crystal  space group  functional  calculated least direct gap [eV]  calculated band gap with spin-orbit coupling [eV]
rhombohedral CsNa2NpF6  R3  DFT (r2SCAN)  1.90  1.68
Na4MoO2N2  P-1  hybrid DFT (HSE06)  3.56  3.49
monoclinic C15H8F3NO2  Cc  hybrid DFT (HSE06)  3.88  3.88
cubic BaSrAgSb  F-43m  r2SCAN+rVV10  0.77  0.34